Simulation summary

When HF2⁻ attack on Si(OH)F2-H in water leading to Si–H cleavage (3 further explicit waters, etchant at 1 mol/L, an alternative to the lowest path found, associative path) is calculated with r²SCAN-D4/SMD//B3LYP-D4 (remark: this method missed its lab check), the free energy of activation ΔG_act (25 °C, max. rise from reactants or any prior minimum) is 41.7 kJ/mol. When an O atom (bonded to 4 In; 3.62 Å from the defect) at an O vacancy holding two H (charge +2; as one H on metal and a hydroxyl; the missing O was bonded to 4 In; nearest metals In at 1.9 Å, In at 2.2 Å, In at 2.3 Å, In at 2.5 Å and In at 3.7 Å) in In2O3 with an amorphous structure is calculated with HSE06 on r²SCAN geometries (remark: such values missed their lab check; a learned potential made the glass), the electric quadrupole coupling constant C_Q of the O-17 nucleus is 3.44 MHz. When polar orthorhombic (Pca21) HfO2 with uncompensated vacancies on 3.12% of the O sites (stress-free, Hf32O62 cell) is calculated with HSE06 hybrid DFT (remark: not checked against measurements), the Hill bulk modulus, BH is 214 GPa and the VRH shear modulus is 117 GPa. When the reaction [O]* + Mo(CO)6 → [O]Mo(CO)5* + CO at a full inhibitor layer of CF3COOH (bound by CF3COOH → C2OF3* + O* + ½ H2; 3.4 per nm²) on bare W(110) slab (1.48 nm² cell, gas at 10 Pa) is calculated with transition-state theory on rev-vdW-DF2//r²SCAN+rVV10 (remark: not checked against measurements; with estimated vibrations), the Arrhenius activation energy for desorption of the gaseous product at 250 °C is 0.74 eV and the log10 of the first-order rate constant for desorption of the gaseous product in s⁻¹ at 250 °C is 10.9. When the Si(OH)2F-NHSiH3 + H2O reaction in aqueous solution (Si–N cleavage, silicon nitride cluster model) (3 further explicit waters, in pure water, associative path) is calculated with DLPNO-CCSD(T)/CBS//B3LYP-D4 plus ωB97M-V/SMD solvation (remark: this method missed its lab check; the change with temperature is unreliable; ωB97M-V's Si-N barriers are far below those from measured etch rates), the decadic logarithm of the Eyring–Polanyi rate per bond in s⁻¹ at 80 °C in neat water is 0.9 and the decadic logarithm of the Eyring–Polanyi rate per bond in s⁻¹ at 160 °C in neat water is 1.3. We ran HSE06 hybrid DFT on orthorhombic Pca2₁ ZrO2 with Si on 12.5% of cation sites, the dopants ordered in consecutive neighbouring cation planes perpendicular to the polar phase's a axis (stress-free, Zr28Si4O64 cell, single domain, axis 1 the long one and 3 along the polarization as counted from fluorite) (remark: not checked against measurements; functionals disagree widely) and found that its d33 is -1.6 pm/V and its thin-film piezoelectric coefficient d33,f along c, substrate-clamped is -3.03 pm/V. We ran transition-state theory on r²SCAN+rVV10 on the reaction Mo(CO)5* + H2 → Mo(CO)4(H2)* + CO on Mo(CO)5* on a-SiO2 (4.1 OH/nm², formed via Mo(CO)6 → Mo(CO)5* + CO) (1.45 nm² cell, gas at 10 Pa) (remark: not checked against measurements; a higher saddle may lie on the way; an unconfirmed saddle; from a constrained structure, not a true saddle; one patch of a glass that a learned potential made; the slab has a lower form) and found that its log10 of the pre-exponential factor for the reaction from the adsorbed state in s⁻¹ at 250 °C is 10.1 and its log10(k/s⁻¹) from the adsorbed state at 250 °C is -1.1. When a Zn atom (bonded to 4 O; 3.69 Å from the defect) at an O vacancy (charge 0; the missing O was bonded to 3 In and 1 Zn; nearest metals In at 1.8 Å, Zn at 1.8 Å, In at 2.2 Å, In at 2.9 Å and Zn at 3.7 Å) in a-In–Ga–Zn–O with cation ratio In:Ga:Zn = 1:1:2 is calculated with r2SCAN meta-GGA (remark: such values missed their lab check; a learned potential made the glass), the ⁶⁷Zn quadrupolar coupling constant C_Q is -36.3 MHz and the EFG tensor asymmetry is 0.56. When the reaction [C6H5S]* + RuO4 → [C6H5S]ORuO3* at a full inhibitor layer of benzenethiol (bound by PhSH → C6H5S* + ½ H2; 5.4 per nm²), less one molecule per cell, on bare Cu(111) slab (1.48 nm² cell) is calculated with rev-vdW-DF2//r²SCAN+rVV10 (remark: not checked against measurements), the reaction energy from the separated reactants to the adsorbed products is -1.31 eV. When gaseous AsMe2(NHMe) (name: dimethyl(methylamino)arsine) is calculated with binary-encounter-Bethe (BEB) theory on Hartree-Fock orbitals with an ωB97M-V threshold (remark: not checked against measurements), the electron-impact ionization rate constant (Maxwellian EEDF, Te = 2 eV) is 5.6e-16 m³/s, the electron-impact ionization rate constant (Maxwellian EEDF, Te = 3 eV) is 3.8e-15 m³/s, the electron-impact ionization rate constant (Maxwellian EEDF, Te = 5 eV) is 2.2e-14 m³/s and the electron-impact ionization rate constant (Maxwellian EEDF, Te = 10 eV) is 1.1e-13 m³/s. We ran r²SCAN+rVV10 on the reaction O-H* + HfCp(NMe2)3 → O-Hf(C5H5)(NMe2)2* + HNMe2 (HfCp(NMe2)3 = (cyclopentadienyl)tris(dimethylamido)hafnium) at a full inhibitor layer of aniline (bound by aniline + OH* → C6H6N* + H2O; 4.2 per nm²), less one molecule per cell, on amorphous HfO2 with 6.7 OH per nm² (1.19 nm² cell) (remark: not checked against measurements; a surface atom is drawn up, over an unknown barrier; an unconfirmed saddle; one patch of a glass that a learned potential made) and found that its apparent barrier (transition state vs. separated reactants) is 0.74 eV, its activation barrier from the adsorbed state is 1.55 eV and its TS energy on the inhibited surface relative to that on the uninhibited surface, each at its best site is 2.47 eV. When a Ga atom (neighbours O at 1.90, 1.92, 1.94, 1.95 and 2.02 Å; H at 2.07 Å; nearest metal Ga at 2.90 Å; 2.07 Å from the defect) at interstitial H (charge 0; as H on metal; nearest metals Ga at 2.1 Å, Ga at 2.1 Å, Ga at 2.6 Å, Ga at 3.0 Å and Ga at 3.1 Å) in amorphous In-Ga oxide (In:Ga = 1:5) is calculated with HSE06 on r²SCAN geometries (remark: a learned potential made the glass; this method's Ga and In couplings were 30 to 70% too small in two measured radicals; the isotropic part lacks core polarization; this form is never the stable one in HSE06), the ⁶⁹Ga Fermi-contact hyperfine constant is -121 MHz, the smallest-magnitude ⁶⁹Ga A-tensor principal value is -105 MHz, the ⁶⁹Ga hyperfine principal value (intermediate in magnitude) is -128 MHz and the principal value of A(⁶⁹Ga) with the largest magnitude is -130 MHz. We ran r²SCAN ΔSCF on r²SCAN+rVV10 geometries on a C atom (in C5H7O2; bonded to H and 2 C) of reacted acetylacetone (enol) (split into C5H7O2 (on Ga) and H (on O)) on pristine (010) facet of β-phase Ga2O3 (coverage 0.73 per nm²) (remark: not checked against measurements; the surface is metastable, as it has a lower form; other products may be lower) and found that its C 1s CLS vs. gaseous acetylacetone (C site bonded to H and 2 C) is 0.49 eV, its initial-state part of the C 1s shift (relative to C bonded to H and 2 C in gaseous Hacac) is 1.56 eV and its final-state (screening) part of the C 1s shift (relative to C bonded to H and 2 C in gaseous Hacac) is -1.07 eV. We ran r²SCAN+rVV10//rev-vdW-DF2 on the surface step C2H5* + O* → C2H4* + OH* on the (111) face of molybdenum (remark: not checked against measurements) and found that its ΔrE for separately adsorbed species is 0.23 eV. When an O atom (neighbours Ga at 1.82 Å (which has 4 O), Ga at 2.02 Å (4 O), In at 2.12 Å (5 O); 2.57 Å from the defect) at interstitial H (charge -1; as H on metal; nearest metals Ga at 1.6 Å, Ga at 2.4 Å, Ga at 2.7 Å, Ga at 2.8 Å and Zn at 3.4 Å) in amorphous In-Ga-Zn oxide (In:Ga:Zn = 1:2:1) is calculated with LAK ΔSCF on r²SCAN geometries (remark: not checked against measurements; a learned potential made the glass; usually not the lowest form at this charge; without the cell's charged background, about 0.2 eV higher per unit of positive charge), the O 1s XPS binding energy shift vs. the mean over O atoms in the defect-free film is -0.14 eV. We ran r²SCAN+rVV10 on the reaction O-H* + GaMe3 → O-GaMe2* + CH4 (GaMe3 = trimethylgallium) at a full inhibitor layer of aniline (bound by aniline + OH* → C6H6N* + H2O; 4.5 per nm²) on amorphous Al2O3 with 7.2 OH/nm² (1.11 nm² cell) (remark: one patch of a glass that a learned potential made; the slab has a lower form) and found that its r‡(H–C) for the reacting atoms is 1.45 Å, its r‡(Ga–O) for the reacting atoms is 2.95 Å, its r‡(O–H) for the reacting atoms is 1.18 Å and its r‡(Ga–C) for the reacting atoms is 2.13 Å. We ran TASK on a three-Ga-backed N dangling-bond trap near the SiO2-on-GaN(1-100) interface (1.0 Å into the GaN from interface 1) (remark: one site in one model; the same calculation in HSE06 failed its lab check on Si and SiC) and found that its thermodynamic charge transition level ε(0/-1) referenced to the GaN valence band maximum is 0.87 eV. When a Si atom (bonded to 4 O at 1.60 to 1.64 Å; 1.4 Å into the amorphous SiO2 from the interface) in a stack of SiO2 on Ge(001) is calculated with HSE06 ΔSCF (remark: atoms' shifts narrowly missed their lab check; one small model of the interface; the frozen core made Si's shifts 12% too large in test molecules), the ΔEB(Si 2p) referenced to the average line position inside the a-SiO2 layer is -0.83 eV. We ran r²SCAN+rVV10 on one Sn atom on free-standing monolayer 1H-MoSe2 with two neighbouring empty Se columns (where it lands) (remark: this method missed its lab check) and found that its perpendicular distance from the mid-plane of the sheet is 2.33 Å. We ran PBE0-D3(BJ)//ωB97X-D3(BJ) on the gas-phase dissociative ionization e⁻ + AlH(NMe2) → AlH + NMe2⁺ + 2 e⁻ (remark: not checked against measurements; a ground state's spin is unsure; the ion is taken intact, though it has a lower isomer) and found that its thermochemical threshold at 0 K is 11.20 eV. We ran transition-state theory on HSE06-D3(BJ)//r²SCAN+rVV10 on the reaction [C2H5O]* + Hf(NMe2)4 → NMe2* + [C2H5O]Hf(NMe2)3 (Hf(NMe2)4 = tetrakis(dimethylamido)hafnium) at a full inhibitor layer of ethanol (bound by EtOH + OH* → C2H5O* + H2O; 3.4 per nm²) on amorphous MoO3 with 4.1 OH per nm² (a model of molybdenum's native oxide) (1.46 nm² cell, gas at 10 Pa) (remark: not checked against measurements; from a constrained structure, not a true saddle; one patch of a glass that a learned potential made; with estimated vibrations) and found that its Arrhenius parameter Ea for the rate constant from the adsorbed state at 250 °C is 0.41 eV, its log10(k/s⁻¹) from the adsorbed state at 250 °C is 9.2, its log10 of the back-reaction rate constant in s⁻¹ at 250 °C is 4.5 and its base-10 logarithm of the reactive sticking coefficient, 250 °C is 0.0. When P migration by the interstitial mechanism in Ru [P63/mmc] (at the highest saddle for diffusion in three dimensions, P next to 4 Ru) is calculated with r2SCAN meta-GGA (remark: rough, from a coarse k-mesh), the relaxation volume is 20.8 Å^3. We ran B2GP-PLYP-D3(BJ)//ωB97X-D3(BJ) on the gas-phase dissociative electron attachment e⁻ + InEt2Cl → InEt2 + Cl⁻ (remark: not checked against measurements) and found that its thermochemical threshold at 0 K is 0.81 eV. We ran rev-vdW-DF2 on CH3C(O)NCH/Rh(111) (remark: some starts fell apart, so it may be short-lived) and found that its net charge of the adsorbed species by Bader analysis is -0.48 e, its ΔΦ (after minus before adsorption) at one adsorbate per 1.01 nm² is -1.10 eV and its highest-frequency harmonic mode of the adsorbate is 3069 1/cm.